Calculated properties

| compound | symmetry | method | net moment [μB/atom] |
|---|---|---|---|
| Pu3Cl7F | Cm | r2SCAN+rVV10 | 1.45 |